Calculated properties

formula & system & theory & remark & result \\
\hline
polar Pca2₁ HfO2 containing Lu on 6.25% of cation sites together with compensating O-site vacancies on 1.56% of O sites & (111) epitaxial film, +2% biaxial strain, alloy modeled by one Hf30Lu2O63 SQS, polarization reversal of 32 formula units along the lowest path found without constraints & HSE06 on r²SCAN+rVV10 geometries & - & calculated band gap (at the transition state) 5.4 eV \\
layered hexagonal (held flat) Al0.75Sc0.25N with Hf on 2.08% of the cation sites and C on 2.08% of the anion sites & stress-free, one quasi-random Al35Sc12HfCN47 cell & HSE06 on r²SCAN+rVV10 geometries & this method missed its lab check & calculated band gap (counting any defect levels) 2.9 eV \\
In-substituted ZnO in the rocksalt structure (cation-site occupancy: 8.33% In, 4.17% compensating vacancies) & relaxed lattice parameters and positions (zero stress), one Zn42In4O48 SQS, no configurational averaging & r2SCAN & the same calculation in HSE06 missed its lab check & calculated band gap (counting any defect levels) 1.4 eV \\
zinc and tungsten co-doped Hf0.5Zr0.5O2, monoclinic P21/c polymorph, 3.12% and 3.12% of cation sites respectively & relaxed lattice parameters and positions (zero stress), one Hf15Zr15ZnWO64 SQS, no configurational averaging & HSE06 on r²SCAN+rVV10 geometries & not checked against measurements & calculated band gap (counting any defect levels) 3.7 eV \\
polar orthorhombic (Pca21) HfO2 with Y on 6.25% of the cation sites and compensating vacancies on 1.56% of the O sites & (111) film at 0% biaxial strain, one quasi-random Hf30Y2O63 cell, uniform polarization reversal through the tetragonal structure & HSE06 on r²SCAN+rVV10 geometries & - & calculated band gap (at the transition state) 5.4 eV \\
polar orthorhombic (Pca21) ZrO2 with La on 9.38% of the cation sites and V on 9.38% of the cation sites & stress-free, one quasi-random Zr26La3V3O64 cell & HSE06 on r²SCAN+rVV10 geometries & not checked against measurements; the polar phase is strongly distorted & calculated band gap (counting any defect levels) 3.5 eV \\
wurtzite Zn0.67Mg0.33O with Na on 8.33% of the cation sites and compensating vacancies on 4.17% of the O sites & stress-free, one quasi-random Zn28Mg16Na4O46 cell, uniform polarization reversal through the layered hexagonal structure & HSE06 on r²SCAN+rVV10 geometries & - & calculated band gap (at the transition state) 2.7 eV \\
polar orthorhombic (Pca21) Hf0.5Zr0.5O2 & (101) film at -1% biaxial strain, one quasi-random Hf16Zr16O64 cell, uniform polarization reversal with oxygen crossing the cation planes, through Pbcm & HSE06 on r²SCAN+rVV10 geometries & - & calculated band gap (at the transition state) 5.7 eV \\
tetragonal (P42/nmc) Hf0.25Zr0.75O2 with Y on 6.25% of the cation sites and compensating vacancies on 1.56% of the O sites & stress-free, one quasi-random Zr23Hf7Y2O63 cell & HSE06 & not checked against measurements & calculated band gap (counting any defect levels) 5.8 eV \\
antipolar orthorhombic (Pbca) Hf0.5Zr0.5O2 with Al on 6.25% of the cation sites, Gd on 6.25% of the cation sites and compensating vacancies on 3.12% of the O sites & stress-free, one quasi-random Hf14Zr14Al2Gd2O62 cell & r2SCAN & not checked against measurements; 4f levels left out & calculated band gap (counting any defect levels) 4.4 eV \\
o-ZrO2 (Pca2₁, polar) & polar-phase (011) in-plane lattice, ε_∥ = 0%, this phase in its lowest-energy epitaxial orientation & HSE06 on r²SCAN+rVV10 geometries & not checked against measurements & calculated band gap 5.5 eV \\
Al,Ta-codoped polar orthorhombic HfO2 (Pca2₁) with 6.25% Al and 6.25% Ta on the cation sites & in-plane lattice fixed to the polar phase's (001) plane at 0% biaxial strain, most stable orientation of this phase, one Hf28Al2Ta2O64 special quasirandom structure & HSE06 on r²SCAN+rVV10 geometries & not checked against measurements & calculated band gap (counting any defect levels) 5.4 eV \\
Ga/P-codoped Hf0.5Zr0.5O2 in the antipolar Pbca phase, 6.25 cation% Ga and 6.25 cation% P & relaxed lattice parameters and positions (zero stress), one Hf14Zr14Ga2P2O64 SQS, no configurational averaging & r2SCAN & not checked against measurements & calculated band gap (counting any defect levels) 3.9 eV \\
layered hexagonal (held flat) AlN with Be on 8.33% of the cation sites and Si on 8.33% of the cation sites & stress-free, one quasi-random Al40Be4Si4N48 cell & HSE06 on r²SCAN+rVV10 geometries & this method missed its lab check & calculated band gap (counting any defect levels) 4.5 eV \\
La,V-codoped polar orthorhombic ZrO2 (Pca2₁) with 3.12% La and 3.12% V on the cation sites & relaxed lattice parameters and positions (zero stress), one Zr30LaVO64 SQS, no configurational averaging & LDA & not checked against measurements & calculated band gap (counting any defect levels) 1.7 eV \\
ZnO:Li (rock salt, 4.17 cation% Li, 2.08% of O sites vacant for charge compensation) & relaxed lattice parameters and positions (zero stress), one Zn46Li2O47 SQS, no configurational averaging & HSE06 on r²SCAN+rVV10 geometries & this method missed its lab check & calculated band gap (counting any defect levels) 2.5 eV \\
Be/Sn co-doped rocksalt GaN with 12.5% Be and 12.5% Sn on the cation sites & relaxed lattice parameters and positions (zero stress), one Ga36Be6Sn6N48 SQS, no configurational averaging & HSE06 on r²SCAN+rVV10 geometries & this method missed its lab check & calculated band gap (counting any defect levels) 2.3 eV \\
SnSSe (S-Sn-Se from the bottom) on ZrS2 bilayer in AbC BcA stacking & bottom-up stacking notation, uppercase anions, strained into a commensurate 1×1 cell & optB86b-vdW & not checked against measurements & calculated band gap 0.7 eV \\
polar Pca2₁ Hf0.25Zr0.75O2 containing Mg on 3.12% of cation sites together with compensating O-site vacancies on 1.56% of O sites & stress-free, single Zr24Hf7MgO63 special quasirandom structure, collective polarization reversal through the nonpolar tetragonal intermediate & HSE06 on r²SCAN+rVV10 geometries & - & calculated band gap (at the transition state) 5.5 eV \\
B1 MgO in which 1 Mg atoms are replaced by Li and 1 O atoms by F, in 16 formula units & most stable of the configurations tested, unstressed I4mm structure & DD-PBE0 on r²SCAN+rVV10 geometries & not checked against measurements & calculated band gap 8.0 eV \\
perovskite SrZrO3 with 1 Zr for Sr and 1 Sr vacancy in 8 formula units & lowest arrangement found, stress-free, space group Pmm2 & LDA & not checked against measurements & calculated band gap 3.6 eV \\
perovskite SrZrO3 with 1 N for O and 1 F for O in 8 formula units & lowest arrangement found, stress-free, space group P1 & HSE06 on r²SCAN+rVV10 geometries & not checked against measurements & calculated band gap 4.6 eV \\
perovskite SrTiO3 with 4 Ca for Sr and 4 Hf for Ti in 8 formula units & one quasi-random cell, stress-free, space group P1 & DD-PBE0 on r²SCAN+rVV10 geometries & not checked against measurements & calculated band gap 4.5 eV \\
a bilayer of boron phosphide on WSSe (S-W-Se from the bottom) in AbA Bc stacking & sites lettered from the bottom, anions in capitals, strained to a common lattice & HSE06 on r²SCAN+rVV10 geometries & not checked against measurements & calculated band gap 1.2 eV \\